## KNb2B2O2 [R-3m]
anisotropic Eliashberg theory in r2SCAN results
anisotropic Eliashberg T_c (r2SCAN): 0.2 K

## Hf2Mo3Zn [R-3m]
anisotropic Eliashberg theory in r2SCAN results
anisotropic Eliashberg T_c (r2SCAN): 8.2 K

## ScMo3B4 [Pmm2]
anisotropic Eliashberg theory in r2SCAN results
anisotropic Eliashberg T_c (r2SCAN): 0.2 K

## hexagonal antiperovskite NaBa3N
anisotropic Eliashberg theory in r2SCAN results
anisotropic Eliashberg T_c (r2SCAN): 0.0 K